Calculated properties

We ran r²SCAN on WAg₂Ba₂Te₅ (P-1) and found that its volumetric mass density is 6.56 g/cm3, its decomposition energy (negative if stable) is 67 meV/atom, its E_coh is 3.77 eV/atom and its electronic density of states at the Fermi level N(EF) is 0.07 per eV per atom.

We ran r2SCAN+rVV10 on ScSbSe₂ (R-3m) and found that its volumetric mass density is 5.11 g/cm3, its decomposition energy (negative if stable) is 174 meV/atom, its E_coh is 4.22 eV/atom and its electronic density of states at the Fermi level N(EF) is 0.18 per eV per atom.

When Pd₂V (Cmcm) is calculated with r²SCAN, the volumetric mass density is 10.11 g/cm3, the decomposition energy (negative if stable) is 13 meV/atom, the E_coh is 4.59 eV/atom and the electronic density of states at the Fermi level N(EF) is 0.64 per eV per atom.

We ran r²SCAN on PtGaAl (P4/nmm) and found that its volumetric mass density is 9.37 g/cm3, its decomposition energy (negative if stable) is 2 meV/atom, its E_coh is 4.84 eV/atom and its electronic density of states at the Fermi level N(EF) is 0.35 per eV per atom.

We ran r²SCAN on Fe₃₂AsSe₈S₂₃ (Cmm2) and found that its volumetric mass density is 4.15 g/cm3, its decomposition energy (negative if stable) is 11 meV/atom, its E_coh is 4.25 eV/atom and its electronic density of states at the Fermi level N(EF) is 0.18 per eV per atom.

We ran r²SCAN on ZnBaSbTe₄ (P2₁/m) and found that its volumetric mass density is 5.77 g/cm3, its decomposition energy (negative if stable) is 108 meV/atom, its E_coh is 2.88 eV/atom and its electronic density of states at the Fermi level N(EF) is 0.15 per eV per atom.

When MoKAsS (R3m) is calculated with r2SCAN+rVV10, the volumetric mass density is 4.99 g/cm3, the decomposition energy (negative if stable) is 88 meV/atom and the E_coh is 4.00 eV/atom.

We ran r²SCAN on ZnIr₄Fe₂Sc (P4/mmm) and found that its volumetric mass density is 14.44 g/cm3, its decomposition energy (negative if stable) is 44 meV/atom, its E_coh is 5.83 eV/atom and its electronic density of states at the Fermi level N(EF) is 0.19 per eV per atom.